compound; symmetry; system; theory; remark; result
ordered AgInTe0.5Se1.5; C2; free carriers (electrons); HSE06 with spin–orbit coupling; -; "thermopower at 300 K for a doping level of 1e+18 cm⁻³ -197 μV K⁻¹; thermopower at 300 K for a doping level of 1e+19 cm⁻³ -66 μV K⁻¹"
Sr2Hf3O8; C2/m; free carriers (electrons); HSE06 with spin–orbit coupling; -; "thermopower at 300 K for a doping level of 1e+18 cm⁻³ -577 μV K⁻¹; thermopower at 300 K for a doping level of 1e+19 cm⁻³ -380 μV K⁻¹; thermopower at 300 K for a doping level of 1e+20 cm⁻³ -192 μV K⁻¹; thermopower at 300 K for a doping level of 1e+21 cm⁻³ -58 μV K⁻¹"
CuRhS2; R-3m; free carriers (electrons); HSE06 with spin–orbit coupling; -; "thermopower at 300 K for a doping level of 1e+18 cm⁻³ -520 μV K⁻¹; thermopower at 300 K for a doping level of 1e+19 cm⁻³ -323 μV K⁻¹; thermopower at 300 K for a doping level of 1e+20 cm⁻³ -145 μV K⁻¹; thermopower at 300 K for a doping level of 1e+21 cm⁻³ -43 μV K⁻¹"
Na2UW2O10; P-1; electrons; r2SCAN with spin–orbit coupling; The electrons are so heavy that they may hop rather than move in bands, which the calculation assumes; "thermopower at 300 K for a doping level of 1e+18 cm⁻³ -746 μV K⁻¹; thermopower at 300 K for a doping level of 1e+19 cm⁻³ -547 μV K⁻¹; thermopower at 300 K for a doping level of 1e+20 cm⁻³ -347 μV K⁻¹; thermopower at 300 K for a doping level of 1e+21 cm⁻³ -136 μV K⁻¹"
Na2MgSi5O12; P2/c; electrons; HSE06 with spin–orbit coupling; -; "thermopower at 300 K for a doping level of 1e+18 cm⁻³ -388 μV K⁻¹; thermopower at 300 K for a doping level of 1e+19 cm⁻³ -199 μV K⁻¹; thermopower at 300 K for a doping level of 1e+20 cm⁻³ -59 μV K⁻¹"
Sr3Al2Si2; Immm; free carriers (electrons); r2SCAN with spin–orbit coupling; The undoped crystal's own electrons and holes change the coefficient by 10 μV/K or more up to 10²¹ per cm³ at 300 K, up to 10²¹ at 600 K and up to 10²¹ at 900 K, and the second set's often at heavier doping and lower temperature too. Those values hang on the overlap, and on giving electrons and holes the same relaxation time. r2SCAN can close a real gap. HSE06 gives these bands no gap; "thermopower at 300 K for a doping level of 1e+18 cm⁻³ -2 μV K⁻¹; thermopower at 300 K for a doping level of 1e+19 cm⁻³ -2 μV K⁻¹; thermopower at 300 K for a doping level of 1e+20 cm⁻³ -2 μV K⁻¹; thermopower at 300 K for a doping level of 1e+21 cm⁻³ -1 μV K⁻¹"
Nb5Ga13; Cmmm; holes; r2SCAN with spin–orbit coupling; The undoped crystal's own electrons and holes change the coefficient by 10 μV/K or more up to 10²¹ per cm³ at 300 K, up to 10²¹ at 600 K and up to 10²¹ at 900 K, and the second set's often at heavier doping and lower temperature too. Those values hang on the overlap, and on giving electrons and holes the same relaxation time. HSE06 gives these bands no gap; "thermopower at 300 K for a doping level of 1e+18 cm⁻³ 11 μV K⁻¹; thermopower at 300 K for a doping level of 1e+19 cm⁻³ 11 μV K⁻¹; thermopower at 300 K for a doping level of 1e+20 cm⁻³ 11 μV K⁻¹; thermopower at 300 K for a doping level of 1e+21 cm⁻³ 11 μV K⁻¹"
BaSrTiO4; I4mm; free carriers (electrons); r2SCAN with spin–orbit coupling; -; "thermopower at 300 K for a doping level of 1e+18 cm⁻³ -545 μV K⁻¹; thermopower at 300 K for a doping level of 1e+19 cm⁻³ -347 μV K⁻¹; thermopower at 300 K for a doping level of 1e+20 cm⁻³ -151 μV K⁻¹; thermopower at 300 K for a doping level of 1e+21 cm⁻³ -21 μV K⁻¹"
Y3InC; Pm-3m; holes; HSE06 with spin–orbit coupling; -; "thermopower at 300 K for a doping level of 1e+18 cm⁻³ -37 μV K⁻¹; thermopower at 300 K for a doping level of 1e+19 cm⁻³ -34 μV K⁻¹; thermopower at 300 K for a doping level of 1e+20 cm⁻³ 3 μV K⁻¹; thermopower at 300 K for a doping level of 1e+21 cm⁻³ 38 μV K⁻¹"
Li3P7; P2_12_12_1; mobile holes (h⁺); r2SCAN with spin–orbit coupling; -; "thermopower at 300 K for a doping level of 1e+18 cm⁻³ 579 μV K⁻¹; thermopower at 300 K for a doping level of 1e+19 cm⁻³ 382 μV K⁻¹; thermopower at 300 K for a doping level of 1e+20 cm⁻³ 193 μV K⁻¹; thermopower at 300 K for a doping level of 1e+21 cm⁻³ 51 μV K⁻¹"
As2SeS2; P21/c; holes; HSE06 with spin–orbit coupling; -; "thermopower at 300 K for a doping level of 1e+18 cm⁻³ 567 μV K⁻¹; thermopower at 300 K for a doping level of 1e+19 cm⁻³ 370 μV K⁻¹; thermopower at 300 K for a doping level of 1e+20 cm⁻³ 184 μV K⁻¹; thermopower at 300 K for a doping level of 1e+21 cm⁻³ 55 μV K⁻¹"
MgSn2O5; Cmcm; holes; r2SCAN with spin–orbit coupling; -; "thermopower at 300 K for a doping level of 1e+18 cm⁻³ 702 μV K⁻¹; thermopower at 300 K for a doping level of 1e+19 cm⁻³ 504 μV K⁻¹; thermopower at 300 K for a doping level of 1e+20 cm⁻³ 307 μV K⁻¹; thermopower at 300 K for a doping level of 1e+21 cm⁻³ 124 μV K⁻¹"